When Y$_3$Pt$_2$Zn$_3$ (space group Cmcm, #63) is calculated with DFT-r2SCAN, the bulk modulus B is 92 GPa. We ran r2SCAN+U+rVV10 on SmCrTeO$_6$ (space group P-31c, #163) and found that its bulk modulus B is 162 GPa. When CaY$_5$In$_3$ (space group P6$_3$/mcm, #193) is calculated with DFT-r2SCAN, the bulk modulus B is 53 GPa. We ran r2SCAN+rVV10 on CdAlAsTe (space group R3m, #160) and found that its bulk modulus B is 56 GPa. When rock-salt YBi (space group Fm-3m) is calculated with DFT-PBEsol, the bulk modulus B is 60 GPa. We ran DFT-r2SCAN on CeAsS (space group Pnma) and found that its bulk modulus B is 70 GPa. When VCrGeC (space group P-3m1, #164) is calculated with DFT-r2SCAN, the bulk modulus B is 171 GPa. When B32 LiZn is calculated with DFT-r2SCAN, the bulk modulus B is 47 GPa. We ran DFT-r2SCAN on Ti$_2$WPd (space group Fm-3m, #225) and found that its bulk modulus B is 191 GPa. We ran DFT-r2SCAN on LiCo$_3$Ga$_4$ (space group Pmmm, #47) and found that its bulk modulus B is 127 GPa. We ran DFT-r2SCAN on HfTi$_3$N$_4$ (space group R-3m, #166) and found that its bulk modulus B is 283 GPa. When SiAs$_4$Te$_7$ (space group P-3m1, #164) is calculated with r2SCAN+D4, the bulk modulus B is 36 GPa. We ran DFT-r2SCAN on Hf$_5$Re$_4$In (space group P4/mmm, #123) and found that its bulk modulus B is 174 GPa. When Li$_2$MnN$_2$ (space group P-3m1, #164) is calculated with DFT-r2SCAN, the bulk modulus B is 118 GPa. When Y$_2$S$_3$ (space group R-3m, #166) is calculated with r2SCAN+rVV10, the bulk modulus B is 35 GPa. We ran r2SCAN+rVV10 on Al$_2$SnTe (space group I-42d, #122) and found that its bulk modulus B is 48 GPa. When BiIr2O6 (space group P-31m) is calculated with r2SCAN+rVV10, the bulk modulus B is 150 GPa. We ran r2SCAN+rVV10 on MgAl$_2$Se$_4$ (space group I-4, #82) and found that its bulk modulus B is 40 GPa. When LiSc$_2$Te$_3$ (space group Immm, #71) is calculated with DFT-r2SCAN, the bulk modulus B is 49 GPa. When C$_6$H$_9$AsO$_6$ (space group R3c, #161) is calculated with r2SCAN+rVV10, the bulk modulus B is 12 GPa. We ran DFT-r2SCAN on Ba$_3$Pt$_2$Sb$_3$ (space group P-62m, #189) and found that its bulk modulus B is 39 GPa. We ran DFT-r2SCAN on Ag9Ge2O8(NO3) (space group P1) and found that its bulk modulus B is 72 GPa. When Bi8IrSi7O28 (space group P1) is calculated with DFT-r2SCAN, the bulk modulus B is 55 GPa. When BaSr$_2$Ag (space group Pnma, #62) is calculated with DFT-r2SCAN, the bulk modulus B is 15 GPa. We ran DFT-r2SCAN on Ga$_2$Ti$_7$O$_6$ (space group C2/m, #12) and found that its bulk modulus B is 179 GPa. When La$_2$Pd$_3$Cd (space group Pmc2$_1$, #26) is calculated with DFT-r2SCAN, the bulk modulus B is 84 GPa. When MgZnSn (space group F-43m) is calculated with DFT-r2SCAN, the bulk modulus B is 57 GPa. We ran r2SCAN+U on NbV3O8 (space group Cm) and found that its bulk modulus B is 166 GPa. When Ba$_3$Cr$_2$O$_8$ (space group R-3m, #166) is calculated with r2SCAN+rVV10, the bulk modulus B is 84 GPa. We ran DFT-r2SCAN on Zr$_5$FeSb$_3$ (space group P6$_3$/mcm, #193) and found that its bulk modulus B is 119 GPa. When Zr6N5 (space group C2/m) is calculated with DFT-r2SCAN, the bulk modulus B is 231 GPa. When Ag$_7$ZnCr$_8$Hf$_8$S$_{32}$ (space group Fmm2, #42) is calculated with DFT-r2SCAN, the bulk modulus B is 77 GPa.